Relaxed structures from a DFT study of the reaction SiH2CH3* → SiH2* + CH3* (decomposition of an adsorbed fragment; the group's CH3 moves to a surface Si atom that is two bonds from its site, and its Si atom bonds to a surface Ge atom that is two bonds from its site) at the two atoms of one dimer (Si-SiH2CH3 and Si-H) on otherwise clean Si0.5Ge0.5(001)-2×1, strained to the lattice of Si (−2.0%)

They can include metastable forms and reference structures, such as a clean host or a free molecule. Learned potentials proposed many of the starting structures, and made any amorphous part.

A slab (CGe55H38Si58), relaxed in r2SCAN+rVV10 with the first 64 atoms held:
152
Lattice="15.3748 0 0 0 15.3748 0 0 0 27.5" pbc="T T F"
H 1.922 0.803 6.033
H 5.766 0.766 6
H 9.609 0.803 6.033
H 13.453 0.766 6
H 1.922 3.04 6.033
H 9.609 3.04 6.033
H 5.766 3.078 6
H 13.453 3.078 6
H 1.922 4.647 6.033
H 5.766 4.647 6.033
H 9.609 4.61 6
H 13.453 4.61 6
H 1.922 6.884 6.033
H 5.766 6.884 6.033
H 9.609 6.921 6
H 13.453 6.921 6
H 1.922 8.453 6
H 5.766 8.453 6
H 9.609 8.453 6
H 13.453 8.491 6.033
H 13.453 10.728 6.033
H 1.922 10.765 6
H 5.766 10.765 6
H 9.609 10.765 6
H 1.922 12.335 6.033
H 5.766 12.335 6.033
H 9.609 12.297 6
H 13.453 12.335 6.033
H 1.922 14.571 6.033
H 5.766 14.571 6.033
H 9.609 14.609 6
H 13.453 14.571 6.033
Si 1.922 1.922 7.018
Ge 5.766 1.922 7.018
Si 9.609 1.922 7.018
Ge 13.453 1.922 7.018
Si 1.922 5.766 7.018
Si 5.766 5.766 7.018
Ge 9.609 5.766 7.018
Ge 13.453 5.766 7.018
Ge 1.922 9.609 7.018
Ge 5.766 9.609 7.018
Ge 9.609 9.609 7.018
Si 13.453 9.609 7.018
Si 1.922 13.453 7.018
Si 5.766 13.453 7.018
Ge 9.609 13.453 7.018
Si 13.453 13.453 7.018
Si 0 1.922 8.424
Ge 3.844 1.922 8.424
Si 7.687 1.922 8.424
Ge 11.531 1.922 8.424
Ge 0 5.766 8.424
Si 3.844 5.766 8.424
Ge 7.687 5.766 8.424
Ge 11.531 5.766 8.424
Ge 0 9.609 8.424
Si 3.844 9.609 8.424
Si 7.687 9.609 8.424
Si 11.531 9.609 8.424
Ge 0 13.453 8.424
Ge 3.844 13.453 8.424
Si 7.687 13.453 8.424
Si 11.531 13.453 8.424
Si 15.321 0.026 9.813
Ge 7.667 3.818 9.842
Si 3.896 3.871 9.799
Ge 3.836 7.681 9.82
Ge 7.677 7.711 9.845
Ge 11.568 7.705 9.824
Si 15.357 7.688 9.822
Ge 3.863 11.506 9.826
Si 7.684 11.532 9.755
Si 11.57 11.545 9.762
Si 15.366 11.535 9.816
Si 7.679 15.373 9.795
Ge 15.312 3.815 9.858
Si 11.571 3.851 9.852
Ge 11.535 15.336 9.876
Ge 3.845 15.369 9.887
Si 9.623 11.562 11.027
Ge 1.971 3.814 11.144
Si 1.877 7.716 11.145
Si 9.636 7.678 11.143
Si 1.903 11.511 11.123
Si 1.85 0.028 11.151
Ge 9.631 3.823 11.216
Si 9.549 15.34 11.195
Si 13.469 0.005 11.297
Si 13.413 3.832 11.333
Ge 5.751 3.85 11.34
Ge 5.745 7.673 11.334
Ge 13.486 7.719 11.312
Ge 5.816 11.528 11.268
Ge 13.467 11.557 11.27
Ge 5.814 15.362 11.335
Si 9.697 9.649 12.305
Si 1.932 1.896 12.527
Si 9.618 1.863 12.543
Ge 1.908 5.786 12.539
Si 1.918 9.627 12.473
Ge 1.894 13.445 12.501
Si 9.562 13.38 12.494
Ge 9.574 5.817 12.594
Si 13.422 1.905 12.712
Si 13.493 9.649 12.744
Si 13.466 13.485 12.732
Ge 5.758 1.909 12.844
Ge 13.457 5.762 12.808
Ge 5.756 9.619 12.781
Ge 5.794 13.412 12.837
Ge 5.799 5.775 12.881
Si 7.927 9.641 13.752
Ge 11.429 9.793 13.935
Ge 0.044 1.881 14.034
Si 0.109 9.561 13.998
Si 3.695 9.706 14.038
Ge 11.415 13.428 13.982
Ge 11.439 1.866 14.061
Si 3.702 2 14.083
Si 0.082 5.933 14.128
Si 3.734 13.272 14.084
Si 7.825 13.269 14.14
Si 0.032 13.586 14.08
Ge 7.824 2.012 14.166
Ge 3.755 5.639 14.213
Ge 11.414 5.821 14.151
Ge 7.801 5.797 14.304
Si 0.95 3.908 14.843
Si 2.805 7.702 14.818
Si 0.944 11.582 14.783
Ge 2.862 15.316 14.887
Si 8.776 15.296 14.873
Si 10.779 7.873 15.306
Si 8.404 7.962 15.337
Si 8.535 11.292 15.318
Si 10.829 3.808 15.425
Si 0.579 7.785 15.526
Ge 0.48 0.015 15.69
Ge 3.218 11.486 15.669
Ge 11.026 15.281 15.705
Ge 3.207 3.75 15.751
Ge 8.387 3.839 15.808
Ge 10.985 11.534 15.753
H 6.063 9.658 16.608
H 11.374 7.975 16.671
Si 7.546 9.677 16.782
H 12.872 3.777 16.851
C 11.797 3.774 17.042
H 11.553 2.875 17.611
H 11.551 4.645 17.654
H 7.841 9.664 18.243

A slab (CGe55H38Si58), relaxed in r2SCAN+rVV10 with the first 64 atoms held:
152
Lattice="15.3748 0 0 0 15.3748 0 0 0 27.5" pbc="T T F"
H 1.922 0.803 6.033
H 5.766 0.766 6
H 9.609 0.803 6.033
H 13.453 0.766 6
H 1.922 3.04 6.033
H 9.609 3.04 6.033
H 5.766 3.078 6
H 13.453 3.078 6
H 1.922 4.647 6.033
H 5.766 4.647 6.033
H 9.609 4.61 6
H 13.453 4.61 6
H 1.922 6.884 6.033
H 5.766 6.884 6.033
H 9.609 6.921 6
H 13.453 6.921 6
H 1.922 8.453 6
H 5.766 8.453 6
H 9.609 8.453 6
H 13.453 8.491 6.033
H 13.453 10.728 6.033
H 1.922 10.765 6
H 5.766 10.765 6
H 9.609 10.765 6
H 1.922 12.335 6.033
H 5.766 12.335 6.033
H 9.609 12.297 6
H 13.453 12.335 6.033
H 1.922 14.571 6.033
H 5.766 14.571 6.033
H 9.609 14.609 6
H 13.453 14.571 6.033
Si 1.922 1.922 7.018
Ge 5.766 1.922 7.018
Si 9.609 1.922 7.018
Ge 13.453 1.922 7.018
Si 1.922 5.766 7.018
Si 5.766 5.766 7.018
Ge 9.609 5.766 7.018
Ge 13.453 5.766 7.018
Ge 1.922 9.609 7.018
Ge 5.766 9.609 7.018
Ge 9.609 9.609 7.018
Si 13.453 9.609 7.018
Si 1.922 13.453 7.018
Si 5.766 13.453 7.018
Ge 9.609 13.453 7.018
Si 13.453 13.453 7.018
Si 0 1.922 8.424
Ge 3.844 1.922 8.424
Si 7.687 1.922 8.424
Ge 11.531 1.922 8.424
Ge 0 5.766 8.424
Si 3.844 5.766 8.424
Ge 7.687 5.766 8.424
Ge 11.531 5.766 8.424
Ge 0 9.609 8.424
Si 3.844 9.609 8.424
Si 7.687 9.609 8.424
Si 11.531 9.609 8.424
Ge 0 13.453 8.424
Ge 3.844 13.453 8.424
Si 7.687 13.453 8.424
Si 11.531 13.453 8.424
Si 7.683 -0.001 9.799
Si 15.315 0.024 9.812
Ge 7.663 3.821 9.832
Ge 15.315 3.816 9.845
Si 3.887 3.872 9.789
Si 11.586 3.853 9.839
Ge 3.824 7.683 9.811
Ge 7.673 7.707 9.849
Ge 11.56 7.697 9.837
Si 15.357 7.688 9.815
Ge 3.872 11.509 9.829
Si 7.696 11.531 9.766
Si 11.572 11.547 9.769
Si 15.358 11.537 9.822
Ge 11.54 15.338 9.876
Ge 3.832 15.367 9.878
Ge 1.967 3.809 11.138
Si 1.874 7.717 11.144
Si 1.906 11.509 11.117
Si 9.632 11.569 11.051
Si 1.844 0.019 11.15
Ge 9.636 3.822 11.185
Si 9.62 7.7 11.168
Si 9.554 15.317 11.201
Si 13.428 3.832 11.32
Ge 5.746 3.854 11.32
Ge 5.73 7.709 11.319
Ge 13.497 7.733 11.305
Ge 5.827 11.533 11.278
Ge 13.463 11.565 11.29
Ge 5.802 15.337 11.316
Si 13.471 15.367 11.305
Si 9.739 9.66 12.344
Si 1.927 1.893 12.518
Si 9.665 1.877 12.513
Ge 1.908 5.78 12.529
Si 1.929 9.628 12.471
Ge 1.891 13.439 12.502
Si 9.585 13.387 12.539
Ge 9.614 5.781 12.61
Si 13.442 1.912 12.678
Si 13.493 9.647 12.736
Ge 5.688 1.902 12.774
Ge 5.73 5.79 12.819
Ge 13.494 5.772 12.765
Ge 5.773 9.629 12.784
Ge 5.803 13.419 12.843
Si 13.433 13.492 12.752
Si 7.951 9.668 13.758
Ge 0.042 1.879 14.028
Si 0.112 9.569 13.983
Si 3.707 9.712 14.037
Ge 11.47 9.755 13.993
Ge 7.769 1.843 14.056
Ge 11.484 1.851 14.053
Si 3.683 1.991 14.083
Si 0.089 5.936 14.125
Si 3.737 13.267 14.081
Ge 11.407 13.372 14.076
Si 0.019 13.584 14.075
Ge 3.737 5.644 14.214
Ge 11.489 5.839 14.152
Si 7.821 13.27 14.183
Ge 7.701 5.976 14.265
Si 0.947 3.908 14.834
Si 2.804 7.716 14.815
Si 0.942 11.588 14.78
Si 8.862 15.246 14.895
Ge 2.852 15.301 14.886
Ge 8.616 3.877 15.041
Si 11.039 3.822 15.319
Si 10.863 7.845 15.281
Si 8.477 8.015 15.331
Si 8.574 11.316 15.309
Si 0.578 7.796 15.513
Ge 11.118 15.324 15.645
Ge 0.473 0.013 15.683
Ge 3.206 3.746 15.746
Ge 3.218 11.486 15.667
Ge 11.049 11.512 15.714
H 6.095 9.652 16.582
H 11.417 7.9 16.666
Si 7.576 9.71 16.775
C 11.59 3.753 17.113
H 12.682 3.768 17.149
H 11.247 2.834 17.592
H 11.218 4.611 17.674
H 7.851 9.673 18.24

A slab (CGe55H38Si58), relaxed in r2SCAN+rVV10 with the first 64 atoms held:
152
Lattice="15.3748 0 0 0 15.3748 0 0 0 27.5" pbc="T T F"
H 1.922 0.803 6.033
H 5.766 0.766 6
H 9.609 0.803 6.033
H 13.453 0.766 6
H 1.922 3.04 6.033
H 9.609 3.04 6.033
H 5.766 3.078 6
H 13.453 3.078 6
H 1.922 4.647 6.033
H 5.766 4.647 6.033
H 9.609 4.61 6
H 13.453 4.61 6
H 1.922 6.884 6.033
H 5.766 6.884 6.033
H 9.609 6.921 6
H 13.453 6.921 6
H 1.922 8.453 6
H 5.766 8.453 6
H 9.609 8.453 6
H 13.453 8.491 6.033
H 13.453 10.728 6.033
H 1.922 10.765 6
H 5.766 10.765 6
H 9.609 10.765 6
H 1.922 12.335 6.033
H 5.766 12.335 6.033
H 9.609 12.297 6
H 13.453 12.335 6.033
H 1.922 14.571 6.033
H 5.766 14.571 6.033
H 9.609 14.609 6
H 13.453 14.571 6.033
Si 1.922 1.922 7.018
Ge 5.766 1.922 7.018
Si 9.609 1.922 7.018
Ge 13.453 1.922 7.018
Si 1.922 5.766 7.018
Si 5.766 5.766 7.018
Ge 9.609 5.766 7.018
Ge 13.453 5.766 7.018
Ge 1.922 9.609 7.018
Ge 5.766 9.609 7.018
Ge 9.609 9.609 7.018
Si 13.453 9.609 7.018
Si 1.922 13.453 7.018
Si 5.766 13.453 7.018
Ge 9.609 13.453 7.018
Si 13.453 13.453 7.018
Si 0 1.922 8.424
Ge 3.844 1.922 8.424
Si 7.687 1.922 8.424
Ge 11.531 1.922 8.424
Ge 0 5.766 8.424
Si 3.844 5.766 8.424
Ge 7.687 5.766 8.424
Ge 11.531 5.766 8.424
Ge 0 9.609 8.424
Si 3.844 9.609 8.424
Si 7.687 9.609 8.424
Si 11.531 9.609 8.424
Ge 0 13.453 8.424
Ge 3.844 13.453 8.424
Si 7.687 13.453 8.424
Si 11.531 13.453 8.424
Si 15.321 0.026 9.813
Ge 7.666 3.818 9.841
Si 3.896 3.871 9.799
Ge 3.836 7.681 9.82
Ge 7.677 7.711 9.845
Ge 11.568 7.705 9.824
Si 15.357 7.688 9.822
Ge 3.863 11.506 9.826
Si 7.684 11.532 9.756
Si 11.57 11.545 9.762
Si 15.366 11.535 9.816
Si 7.679 15.373 9.795
Ge 15.313 3.815 9.857
Si 11.571 3.851 9.851
Ge 11.535 15.336 9.876
Ge 3.845 15.37 9.887
Si 9.623 11.561 11.027
Ge 1.971 3.814 11.144
Si 1.877 7.717 11.144
Si 9.636 7.677 11.143
Si 1.903 11.512 11.123
Si 1.851 0.029 11.151
Ge 9.63 3.823 11.213
Si 9.549 15.339 11.195
Si 13.469 0.005 11.296
Si 13.413 3.832 11.332
Ge 5.751 3.85 11.34
Ge 5.745 7.673 11.334
Ge 13.486 7.718 11.312
Ge 5.817 11.529 11.268
Ge 13.466 11.557 11.271
Ge 5.815 15.363 11.335
Si 9.697 9.649 12.306
Si 1.932 1.897 12.528
Si 9.617 1.865 12.541
Ge 1.908 5.787 12.538
Si 1.918 9.628 12.473
Ge 1.895 13.446 12.5
Si 9.562 13.38 12.495
Ge 9.571 5.815 12.593
Si 13.422 1.905 12.711
Si 13.492 9.648 12.744
Si 13.466 13.485 12.732
Ge 5.759 1.909 12.845
Ge 13.456 5.761 12.807
Ge 5.756 9.619 12.782
Ge 5.794 13.412 12.837
Ge 5.799 5.775 12.882
Si 7.928 9.64 13.752
Ge 11.429 9.789 13.937
Ge 0.043 1.879 14.035
Si 0.108 9.56 13.998
Si 3.694 9.707 14.039
Ge 11.415 13.431 13.984
Ge 11.438 1.872 14.058
Si 3.702 2.001 14.084
Ge 11.411 5.815 14.148
Si 0.082 5.93 14.127
Si 3.734 13.273 14.084
Si 7.825 13.27 14.141
Si 0.032 13.585 14.079
Ge 7.827 2.016 14.166
Ge 3.754 5.639 14.213
Ge 7.802 5.795 14.305
Si 0.948 3.906 14.845
Si 2.804 7.703 14.819
Si 0.944 11.581 14.783
Ge 2.862 15.317 14.887
Si 8.778 15.297 14.873
Si 10.78 7.868 15.305
Si 8.405 7.96 15.337
Si 8.536 11.291 15.319
Si 10.84 3.806 15.438
Si 0.577 7.783 15.525
Ge 0.481 0.013 15.69
Ge 3.217 11.487 15.669
Ge 11.028 15.287 15.704
Ge 3.206 3.751 15.751
Ge 8.392 3.839 15.814
Ge 10.985 11.534 15.752
H 6.064 9.657 16.61
H 11.376 7.967 16.67
Si 7.548 9.675 16.783
H 12.473 2.899 17.1
C 11.814 3.768 17.064
H 12.426 4.666 17.169
H 11.138 3.715 17.918
H 7.843 9.663 18.244

A slab (CGe55H38Si58), relaxed in r2SCAN+rVV10 with the first 64 atoms held:
152
Lattice="15.3748 0 0 0 15.3748 0 0 0 27.5" pbc="T T F"
H 1.922 0.803 6.033
H 5.766 0.766 6
H 9.609 0.803 6.033
H 13.453 0.766 6
H 1.922 3.04 6.033
H 9.609 3.04 6.033
H 5.766 3.078 6
H 13.453 3.078 6
H 1.922 4.647 6.033
H 5.766 4.647 6.033
H 9.609 4.61 6
H 13.453 4.61 6
H 1.922 6.884 6.033
H 5.766 6.884 6.033
H 9.609 6.922 6
H 13.453 6.922 6
H 1.922 8.453 6
H 5.766 8.453 6
H 9.609 8.453 6
H 13.453 8.491 6.033
H 13.453 10.728 6.033
H 1.922 10.765 6
H 5.766 10.765 6
H 9.609 10.765 6
H 1.922 12.335 6.033
H 5.766 12.335 6.033
H 9.609 12.297 6
H 13.453 12.335 6.033
H 1.922 14.571 6.033
H 5.766 14.571 6.033
H 9.609 14.609 6
H 13.453 14.571 6.033
Si 1.922 1.922 7.018
Ge 5.766 1.922 7.018
Si 9.609 1.922 7.018
Ge 13.453 1.922 7.018
Si 1.922 5.766 7.018
Si 5.766 5.766 7.018
Ge 9.609 5.766 7.018
Ge 13.453 5.766 7.018
Ge 1.922 9.609 7.018
Ge 5.766 9.609 7.018
Ge 9.609 9.609 7.018
Si 13.453 9.609 7.018
Si 1.922 13.453 7.018
Si 5.766 13.453 7.018
Ge 9.609 13.453 7.018
Si 13.453 13.453 7.018
Si 0 1.922 8.424
Ge 3.844 1.922 8.424
Si 7.687 1.922 8.424
Ge 11.531 1.922 8.424
Ge 0 5.766 8.424
Si 3.844 5.766 8.424
Ge 7.687 5.766 8.424
Ge 11.531 5.766 8.424
Ge 0 9.609 8.424
Si 3.844 9.609 8.424
Si 7.687 9.609 8.424
Si 11.531 9.609 8.424
Ge 0 13.453 8.424
Ge 3.844 13.453 8.424
Si 7.687 13.453 8.424
Si 11.531 13.453 8.424
Si 7.675 0.004 9.796
Si 15.317 0.03 9.814
Ge 7.657 3.815 9.822
Si 11.608 3.827 9.815
Ge 15.324 3.812 9.847
Si 3.874 3.861 9.773
Ge 3.841 7.696 9.815
Ge 7.674 7.717 9.844
Ge 11.578 7.733 9.817
Si 15.37 7.689 9.814
Ge 3.878 11.499 9.842
Si 7.693 11.525 9.79
Si 11.524 11.524 9.801
Si 15.349 11.533 9.826
Ge 3.842 0.001 9.886
Ge 11.539 15.352 9.874
Si 1.847 0.027 11.149
Ge 1.973 3.814 11.146
Ge 9.659 3.75 11.118
Si 1.886 7.715 11.142
Si 9.645 7.757 11.126
Si 1.898 11.512 11.12
Si 9.549 0.007 11.187
Si 9.594 11.504 11.15
Si 13.468 0.013 11.305
Ge 5.719 3.829 11.284
Si 13.434 3.809 11.312
Ge 5.742 7.726 11.336
Ge 13.505 7.713 11.296
Ge 5.831 11.506 11.319
Ge 13.437 11.549 11.29
Ge 5.81 15.367 11.339
Ge 9.771 5.779 12.345
Si 1.906 1.895 12.525
Ge 1.952 5.789 12.54
Si 1.901 9.627 12.466
Si 9.538 9.596 12.545
Ge 1.897 13.447 12.499
Si 9.571 13.44 12.472
Si 9.562 1.895 12.588
Si 13.397 1.914 12.716
Ge 13.536 5.746 12.743
Ge 5.744 5.762 12.74
Si 13.491 9.625 12.737
Si 13.477 13.488 12.721
Ge 5.711 1.932 12.824
Ge 5.787 13.429 12.827
Ge 5.788 9.612 12.883
Ge 7.906 5.792 13.78
Ge 0.021 1.863 14.042
Ge 11.495 5.751 14.04
Si 0.1 9.537 14.004
Ge 11.462 9.523 14.019
Si 3.671 9.701 14.029
Ge 11.444 13.606 14.01
Ge 11.404 1.877 14.081
Si 3.672 1.994 14.08
Si 0.117 5.91 14.112
Si 3.735 13.268 14.086
Si 7.84 13.329 14.08
Si 0.034 13.572 14.076
Ge 7.726 2.017 14.242
Ge 3.802 5.636 14.228
Si 7.829 9.628 14.203
Si 0.956 3.883 14.841
Si 2.811 7.69 14.814
Si 0.933 11.563 14.782
Ge 10.513 11.556 14.889
Ge 2.851 15.305 14.889
Si 8.723 15.333 14.908
Si 10.918 3.855 15.327
Si 8.407 7.559 15.302
Si 10.793 7.633 15.297
Ge 8.494 4.089 15.423
Si 0.58 7.757 15.524
Si 8.241 11.527 15.595
Ge 0.469 -0.001 15.692
Ge 11.005 0.003 15.705
Ge 3.214 3.741 15.748
Ge 3.203 11.476 15.663
H 11.373 7.674 16.671
H 6.163 5.839 16.778
Si 7.651 5.895 16.864
H 12.789 3.793 16.95
C 11.703 3.87 17.037
H 11.348 3.029 17.636
H 11.466 4.796 17.566
H 8.029 5.94 18.307

A slab (CGe55H38Si58), relaxed in r2SCAN+rVV10 with the first 64 atoms held:
152
Lattice="15.3748 0 0 0 15.3748 0 0 0 27.5" pbc="T T F"
H 1.922 0.803 6.033
H 5.766 0.766 6
H 9.609 0.803 6.033
H 13.453 0.766 6
H 1.922 3.04 6.033
H 9.609 3.04 6.033
H 5.766 3.078 6
H 13.453 3.078 6
H 1.922 4.647 6.033
H 5.766 4.647 6.033
H 9.609 4.61 6
H 13.453 4.61 6
H 1.922 6.884 6.033
H 5.766 6.884 6.033
H 9.609 6.922 6
H 13.453 6.922 6
H 1.922 8.453 6
H 5.766 8.453 6
H 9.609 8.453 6
H 13.453 8.491 6.033
H 13.453 10.728 6.033
H 1.922 10.765 6
H 5.766 10.765 6
H 9.609 10.765 6
H 1.922 12.335 6.033
H 5.766 12.335 6.033
H 9.609 12.297 6
H 13.453 12.335 6.033
H 1.922 14.571 6.033
H 5.766 14.571 6.033
H 9.609 14.609 6
H 13.453 14.571 6.033
Si 1.922 1.922 7.018
Ge 5.766 1.922 7.018
Si 9.609 1.922 7.018
Ge 13.453 1.922 7.018
Si 1.922 5.766 7.018
Si 5.766 5.766 7.018
Ge 9.609 5.766 7.018
Ge 13.453 5.766 7.018
Ge 1.922 9.609 7.018
Ge 5.766 9.609 7.018
Ge 9.609 9.609 7.018
Si 13.453 9.609 7.018
Si 1.922 13.453 7.018
Si 5.766 13.453 7.018
Ge 9.609 13.453 7.018
Si 13.453 13.453 7.018
Si 0 1.922 8.424
Ge 3.844 1.922 8.424
Si 7.687 1.922 8.424
Ge 11.531 1.922 8.424
Ge 0 5.766 8.424
Si 3.844 5.766 8.424
Ge 7.687 5.766 8.424
Ge 11.531 5.766 8.424
Ge 0 9.609 8.424
Si 3.844 9.609 8.424
Si 7.687 9.609 8.424
Si 11.531 9.609 8.424
Ge 0 13.453 8.424
Ge 3.844 13.453 8.424
Si 7.687 13.453 8.424
Si 11.531 13.453 8.424
Si 15.315 0.027 9.813
Ge 7.653 3.82 9.842
Si 3.889 3.872 9.793
Si 11.563 3.851 9.848
Ge 3.846 7.68 9.817
Ge 7.68 7.707 9.848
Ge 11.578 7.705 9.821
Si 15.372 7.684 9.814
Ge 3.865 11.508 9.823
Si 7.694 11.532 9.766
Si 11.568 11.546 9.766
Si 15.36 11.538 9.82
Si 7.672 15.373 9.795
Ge 15.313 3.817 9.851
Ge 11.536 15.338 9.874
Ge 3.838 15.37 9.884
Si 1.844 0.026 11.149
Ge 1.967 3.813 11.143
Si 1.889 7.714 11.14
Si 9.65 7.685 11.14
Si 1.903 11.511 11.119
Si 9.633 11.568 11.053
Ge 9.619 3.822 11.212
Si 9.545 15.336 11.186
Si 13.467 0.006 11.304
Si 13.413 3.828 11.315
Ge 5.734 3.854 11.338
Ge 5.748 7.669 11.339
Ge 13.507 7.714 11.296
Ge 5.817 11.528 11.268
Ge 13.459 11.568 11.282
Ge 5.804 15.362 11.333
Si 9.712 9.643 12.323
Si 1.915 1.895 12.524
Si 9.583 1.86 12.542
Ge 1.913 5.788 12.536
Si 1.932 9.626 12.464
Ge 1.886 13.444 12.499
Si 9.562 13.403 12.511
Ge 9.557 5.815 12.603
Si 13.423 1.923 12.691
Si 13.528 9.638 12.708
Si 13.452 13.496 12.738
Ge 5.718 1.915 12.819
Ge 13.489 5.757 12.771
Ge 5.756 9.619 12.763
Ge 5.775 13.417 12.821
Ge 5.788 5.768 12.874
Si 7.923 9.619 13.749
Ge 11.486 9.624 13.922
Ge 0.03 1.878 14.034
Si 0.124 9.558 13.986
Si 3.703 9.696 14.032
Ge 11.404 13.537 14.023
Ge 11.45 1.83 14.061
Si 3.68 1.993 14.082
Si 0.09 5.932 14.124
Si 3.726 13.268 14.081
Si 7.791 13.314 14.141
Si 0.021 13.586 14.08
Ge 7.773 1.997 14.155
Ge 3.755 5.629 14.219
Ge 11.482 5.842 14.164
Ge 7.791 5.774 14.312
Si 0.94 3.904 14.844
Si 2.807 7.695 14.816
Si 0.946 11.585 14.773
Si 10.525 3.836 14.896
Ge 2.848 15.307 14.885
Si 8.719 15.328 14.892
Si 10.792 7.818 15.295
Si 8.404 7.938 15.305
Si 8.443 11.319 15.273
Ge 10.875 11.522 15.289
Si 0.577 7.787 15.522
Ge 0.469 0.014 15.688
Ge 3.217 11.477 15.661
Ge 11.003 15.356 15.698
Ge 3.194 3.741 15.75
Ge 8.291 3.818 15.825
H 11.384 7.906 16.662
H 6.136 9.662 16.718
Si 7.627 9.657 16.795
H 12.729 11.399 17.026
C 11.643 11.462 17.096
H 11.268 10.592 17.634
H 11.37 12.368 17.638
H 8.014 9.68 18.235

A slab (CGe55H40Si58), relaxed in r2SCAN+rVV10 with the first 64 atoms held:
154
Lattice="15.3748 0 0 0 15.3748 0 0 0 27.5" pbc="T T F"
H 1.922 0.803 6.033
H 5.766 0.766 6
H 9.609 0.803 6.033
H 13.453 0.766 6
H 1.922 3.04 6.033
H 9.609 3.04 6.033
H 5.766 3.078 6
H 13.453 3.078 6
H 1.922 4.647 6.033
H 5.766 4.647 6.033
H 9.609 4.61 6
H 13.453 4.61 6
H 1.922 6.884 6.033
H 5.766 6.884 6.033
H 9.609 6.921 6
H 13.453 6.921 6
H 1.922 8.453 6
H 5.766 8.453 6
H 9.609 8.453 6
H 13.453 8.491 6.033
H 13.453 10.728 6.033
H 1.922 10.765 6
H 5.766 10.765 6
H 9.609 10.765 6
H 1.922 12.335 6.033
H 5.766 12.335 6.033
H 9.609 12.297 6
H 13.453 12.335 6.033
H 1.922 14.571 6.033
H 5.766 14.571 6.033
H 9.609 14.609 6
H 13.453 14.571 6.033
Si 1.922 1.922 7.018
Ge 5.766 1.922 7.018
Si 9.609 1.922 7.018
Ge 13.453 1.922 7.018
Si 1.922 5.766 7.018
Si 5.766 5.766 7.018
Ge 9.609 5.766 7.018
Ge 13.453 5.766 7.018
Ge 1.922 9.609 7.018
Ge 5.766 9.609 7.018
Ge 9.609 9.609 7.018
Si 13.453 9.609 7.018
Si 1.922 13.453 7.018
Si 5.766 13.453 7.018
Ge 9.609 13.453 7.018
Si 13.453 13.453 7.018
Si 0 1.922 8.424
Ge 3.844 1.922 8.424
Si 7.687 1.922 8.424
Ge 11.531 1.922 8.424
Ge 0 5.766 8.424
Si 3.844 5.766 8.424
Ge 7.687 5.766 8.424
Ge 11.531 5.766 8.424
Ge 0 9.609 8.424
Si 3.844 9.609 8.424
Si 7.687 9.609 8.424
Si 11.531 9.609 8.424
Ge 0 13.453 8.424
Ge 3.844 13.453 8.424
Si 7.687 13.453 8.424
Si 11.531 13.453 8.424
Si 15.315 0.027 9.813
Ge 7.662 3.82 9.837
Si 3.888 3.871 9.792
Si 11.571 3.851 9.847
Ge 3.837 7.681 9.814
Ge 7.676 7.709 9.844
Ge 11.569 7.705 9.824
Si 15.365 7.684 9.815
Ge 3.869 11.508 9.825
Si 7.696 11.532 9.766
Si 11.57 11.547 9.765
Si 15.362 11.537 9.819
Si 7.677 15.373 9.797
Ge 15.31 3.815 9.851
Ge 11.537 15.337 9.875
Ge 3.835 15.369 9.881
Ge 1.966 3.811 11.14
Si 1.883 7.712 11.142
Si 9.635 7.684 11.143
Si 1.905 11.509 11.119
Si 9.635 11.572 11.054
Si 1.844 0.025 11.15
Ge 9.626 3.835 11.204
Si 9.549 15.347 11.192
Si 13.467 0.008 11.305
Si 13.416 3.826 11.324
Ge 5.742 3.851 11.327
Ge 5.741 7.676 11.329
Ge 13.501 7.706 11.298
Ge 5.823 11.528 11.273
Ge 13.462 11.565 11.28
Ge 5.803 15.355 11.325
Si 9.716 9.644 12.321
Si 1.918 1.895 12.523
Si 9.617 1.881 12.528
Ge 1.91 5.782 12.536
Si 1.934 9.624 12.466
Ge 1.891 13.441 12.499
Si 9.568 13.408 12.514
Ge 9.586 5.821 12.595
Si 13.41 1.915 12.701
Si 13.533 9.635 12.704
Si 13.46 13.493 12.734
Ge 5.709 1.91 12.804
Ge 13.472 5.757 12.782
Ge 5.761 9.616 12.766
Ge 5.782 13.418 12.826
Ge 5.767 5.771 12.85
Si 7.932 9.621 13.751
Ge 11.492 9.599 13.918
Ge 0.028 1.878 14.03
Si 0.126 9.557 13.987
Si 3.706 9.697 14.033
Ge 11.415 13.527 14.026
Ge 7.783 1.918 14.099
Ge 11.431 1.871 14.063
Si 3.681 1.992 14.083
Ge 11.445 5.785 14.144
Si 0.083 5.929 14.123
Si 3.73 13.267 14.082
Si 0.027 13.585 14.081
Ge 3.751 5.629 14.217
Si 7.803 13.313 14.15
Ge 7.778 5.857 14.256
Si 0.942 3.903 14.839
Si 2.809 7.697 14.815
Si 0.949 11.583 14.775
Ge 2.85 15.305 14.886
Si 8.78 15.297 14.916
Si 10.833 7.783 15.29
Si 8.444 7.955 15.314
Si 8.446 11.317 15.278
Ge 10.872 11.505 15.259
Ge 8.502 3.837 15.436
Si 10.935 3.811 15.36
Si 0.582 7.783 15.518
Ge 0.471 0.015 15.686
Ge 3.221 11.477 15.663
Ge 11.057 15.359 15.679
Ge 3.197 3.74 15.75
H 11.41 7.91 16.661
H 6.13 9.65 16.664
H 11.459 11.452 16.678
Si 7.618 9.658 16.791
H 7.936 3.73 16.862
H 12.774 3.774 17.024
C 11.684 3.758 17.085
H 11.385 2.844 17.603
H 11.36 4.616 17.677
H 7.959 9.682 18.242
